* homoepitaxial Cu adatom at a close-packed step of Cu(100), W solute atoms sitting in every other site of the step edge: transition-state theory on r2SCAN+rVV10 with PBEsol's prefactor (remark: this method missed its lab check on barriers; the added element's arrangement is assumed) rate constant k(25 °C) per path for descent of the step by hopping 34 s⁻¹, rate constant k(100 °C) per path for descent of the step by hopping 5600 s⁻¹, rate constant k(250 °C) per path for descent of the step by hopping 1.9e+06 s⁻¹, rate constant k(400 °C) per path for descent of the step by hopping 4.7e+07 s⁻¹
* Ru/Ru(0001), single adatom at an A-type step: transition-state theory on r2SCAN+rVV10 with PBEsol's prefactor (remark: this method missed its lab check on barriers; the slab's magnetism may be an artefact) rate constant k(25 °C) per path for descent of the step by hopping 0.00032 s⁻¹, rate constant k(100 °C) per path for descent of the step by hopping 0.53 s⁻¹, rate constant k(250 °C) per path for descent of the step by hopping 2500 s⁻¹, rate constant k(400 °C) per path for descent of the step by hopping 270000 s⁻¹
* a single Rh adatom at an A step (with a square microfacet) of Rh(111): transition-state theory on r2SCAN+rVV10 with PBEsol's prefactor (remark: this method missed its lab check on barriers; the slab's magnetism may be an artefact) rate constant k(25 °C) per path for descent of the step by hopping 50 s⁻¹, rate constant k(100 °C) per path for descent of the step by hopping 6900 s⁻¹, rate constant k(250 °C) per path for descent of the step by hopping 1.9e+06 s⁻¹, rate constant k(400 °C) per path for descent of the step by hopping 4.3e+07 s⁻¹
* homoepitaxial Mo adatom at a close-packed step of Mo(110), Ag solute atoms sitting in every other site of the step edge: transition-state theory on RPBE with r2SCAN+rVV10's prefactor (remark: the same calculation in r2SCAN+rVV10 missed its lab check on barriers; the adatom is metastable, as it's lower once it enters or rearranges the surface; the added element's arrangement is assumed) rate constant k(25 °C) per path for descent of the step by hopping 1.7e-20 s⁻¹, rate constant k(100 °C) per path for descent of the step by hopping 6.2e-14 s⁻¹, rate constant k(250 °C) per path for descent of the step by hopping 1.9e-06 s⁻¹, rate constant k(400 °C) per path for descent of the step by hopping 0.027 s⁻¹